Computed values

We ran r2SCAN with HSE06's shift on Pb₈.₇Ti₆.₂Te₂₁.₄O₆₃.₈ glass (remark: a learned potential made the glass) and found that its calculated optical band gap (Tauc) is 3.480 eV and its n at 633 nm is 2.236.
When an As-on-Te substitution in TeO₂ glass is calculated with DFT-HSE06 (remark: this method missed its lab check; a learned potential made the glass), the spread (1σ) across sites of the vertical defect level above E_v for charge 0 to +1 is 0.32 eV and the spread (1σ) across sites of the vertical defect level above E_v for charge 0 to -1 is 0.36 eV.
When AsTe glass (atomic ratio As:Te = 14:86) is calculated with r2SCAN+rVV10 (remark: a learned potential made the glass), the vibrational specific heat (harmonic, T = 500 K) is 0.206 kJ/(kg K) and the vibrational specific heat (harmonic, T = 600 K) is 0.206 kJ/(kg K).
We ran r2SCAN+rVV10 on Ta₂₂.₅Ti₄.₁Si₃O₇₀.₄ glass (remark: a learned potential made the glass; this method failed its lab check; its conductivities tend to be low) and found that its harmonic Allen-Feldman heat conductivity at 300 K is 0.690 W/mK and its thermal diffusivity at 300 K is 0.313 mm²/s.